Computed values

Task: estimate the DFT-r2SCAN result for L12 MnPt3 (Pm-3m) (spins up-up-down-down).
Answer: largest spin moment on one atom 4.146 μB
In the lab, MnPt3 (Cu3Au type, Pm-3m) shows an ordered moment of 3.6 μB (for Mn, 77 K, atomically ordered).

Q: What does DFT-PBEsol give for Mn3B4 (Immm) (-2.4% biaxial strain in the (100) plane)?
A: The net moment is 0.58 μB/atom.

Q: What does DFT-PBEsol give for Co4Ga3V (I4/mmm, tetragonal)?
A: The volume is 11.5 Å³/atom.

Q: What does DFT-r2SCAN give for Ir2BC3 (Fmm2) (remark: doubtful: the cell isn't fully relaxed)?
A: The density of states within about 0.4 eV of the Fermi level is 0.186 states/eV per atom.

Task: estimate the rev-vdW-DF2 result for S3Se2TeZr3 (Cm, monoclinic).
Answer: density of states within about 0.2 eV of the Fermi level 0.158 states/eV per atom

Task: estimate the DFT-r2SCAN result for Cu4NiPt2Rh (I4/mmm, tetragonal) (-1.5% equibiaxial strain in (001), other strain components zero).
Answer: mean distance to the nearest neighbour 2.584 Å, shortest distance from Cu to its first shell of neighbours 2.584 Å and longest distance from Cu to its first shell of neighbours 2.617 Å

Task: estimate the HSE06+D3 result for FGeH3 (P21/c, monoclinic).
Answer: volume 13.7 Å³/atom

Q: What does DFT-r2SCAN give for GeSSb (C2/m, monoclinic)?
A: The density of states within about 0.2 eV of the Fermi level is 0.165 states/eV per atom.